| Compound | Symmetry | System | Theory | Remark | Result |
|---|---|---|---|---|---|
| ThSF2 | #59 | - | SevenNet-0+D3(BJ) (machine-learned potential) | - | average volume per atom 16.2 Å³/atom |
| TiSi2S6 | #162 | - | MACE-MPA-0 (machine-learned potential) | - | ΔE_f -0.55 eV atom⁻¹ |
| Na2InGaH4 | #38 | ε_[001] = +0.8%, uniaxial | hybrid DFT (HSE06) | - | calculated min. direct gap 1.520 eV; strain energy 0.122 meV atom⁻¹; stress along the uniaxial loading direction (positive for tension) 0.293 GPa |
| HfMoSe3Te | #156 | - | MN12-SX | - | calculated band gap E_g 0.00 eV |
| Y3AsTe2 | #164 | under biaxial strain of +1.5% in the (0001) plane | TM | - | electronic DOS in a window of about ±0.2 eV centered on the Fermi energy 0.447 states/eV per atom; strain energy 3.487 meV atom⁻¹; average in-plane stress (σ_xx + σ_yy)/2 (tensile > 0) 1.350 GPa |
| double perovskite barium indium tantalate | - | - | r2SCAN-L | - | average volume per atom 14.4 Å³/atom |
| Ca2RhCuGa | Imm2 | - | DFT (r2SCAN) | - | lowest optical phonon frequency at Γ (imaginary shown as negative) 103.7 cm⁻¹ |
| MoRu3Ge2 | P4/mmm | - | HSE12s | - | average volume per atom 13.5 Å³/atom |
| AlB2N3 | #8 | ε_[100] = -1%, uniaxial | rev-vdW-DF2 | - | strain energy 0.705 meV atom⁻¹; stress along the uniaxial loading direction (positive for tension) -2.398 GPa |
| CaSbAsO6 | #149 | - | DFT (PBEsol) | - | bulk modulus B 113 GPa |
| Y2AgP2O | #12 | - | r2SCAN+D3(BJ)-ATM | - | average volume per atom 18.4 Å³/atom |
| ZnCdHg2SeTe3 | #25 | - | DFT (PBEsol) | - | average volume per atom 31.1 Å³/atom |
| Hg2Zn2SSe3 | #160 | - | DFT (r2SCAN) | without LO-TO splitting | maximum zone-center phonon frequency (no LO-TO splitting) 275 cm⁻¹ |
| Ag2TlBiI4Br2 | P1 | - | hybrid DFT (HSE06) | - | calculated band gap E_g 2.91 eV |
| CsLi2BiBr6 | #148 | under biaxial strain of +1% in the (10-10) plane | r2SCAN+D4 | - | average volume per atom 37.2 Å³/atom |
| V3Se2 | #139 | - | rVV10 | - | average volume per atom 17.1 Å³/atom |